DFT results

formula	case	functional	remark	thermochemical threshold Eth(0 K) [eV]
gas-phase dissociative electron attachment e⁻ + c-C4H7F → C4H6F (SMILES F[C]1CCC1) + H⁻	parent molecule: fluorocyclobutane	CCSD(T)//ωB97X-D3(BJ)	not checked against measurements	3.52
gas-phase dissociative ionization e⁻ + InMeI → InI⁺ + CH3 + 2 e⁻	-	CCSD(T)//ωB97X-D3(BJ)	not checked against measurements	9.39
gas-phase dissociative ionization e⁻ + B(SiMe3)Cl2 → B(SiMe3)Cl⁺ + Cl + 2 e⁻	-	CCSD(T)//ωB97X-D3(BJ)	not checked against measurements	11.36
gas-phase ion-pair formation e⁻ + AlMe(acac) → AlMe⁺ + acac⁻ + e⁻	acac: acetylacetonato	ωB97M-V//ωB97X-D3(BJ)	not checked against measurements	8.88
the gas-phase ion-pair formation e⁻ + AlCl2(PH3) → AlCl(PH3)⁺ + Cl⁻ + e⁻	-	CCSD(T)//ωB97X-D3(BJ)	not checked against measurements	7.49
gas-phase EI fragmentation pathway RuHCl + e⁻ → RuCl + H⁺ + 2e⁻	-	r²SCAN-D4//ωB97X-D3(BJ)	not checked against measurements; a ground state's spin is unsure	16.18
the gas-phase ion-pair formation e⁻ + GeH3Et → GeH2Et⁺ + H⁻ + e⁻	-	r²SCAN-D4//ωB97X-D3(BJ)	not checked against measurements	10.10
the gas-phase ion-pair formation e⁻ + RuMe(CO)2 → Ru(CO)2⁺ + CH3⁻ + e⁻	-	B2GP-PLYP-D3(BJ)//ωB97X-D3(BJ)	not checked against measurements	9.84